Computed values

Calculations on AgAl2MgSr in Imm2 with DFT-r2SCAN yield an average net Bader charge per Sr atom of 1.36 e, an average net Bader charge per Mg atom of 1.42 e, an average net Bader charge per Ag atom of -1.79 e and an average net Bader charge per Al atom of -0.49 e.
With r²SCAN+rVV10, we obtain for Cl2I4Rb2Tc in C2/m an average net Bader charge per Rb atom of 0.85 e, an average net Bader charge per Tc atom of 1.28 e, an average net Bader charge per I atom of -0.44 e and an average net Bader charge per Cl atom of -0.60 e.
With r²SCAN+U, we obtain for Co2CuFe3O24P6 in P1 an average net Bader charge per Cu atom of 1.59 e, an average net Bader charge per Co atom of 1.76 e, an average net Bader charge per Fe atom of 2.06 e, an average net Bader charge per P atom of 3.90 e and an average net Bader charge per O atom of -1.44 e.
Calculations on BiSe7Sn5 in Cmcm with r²SCAN+rVV10 yield an average net Bader charge per Bi atom of 1.08 e, an average net Bader charge per Sn atom of 0.97 e and an average net Bader charge per Se atom of -0.85 e.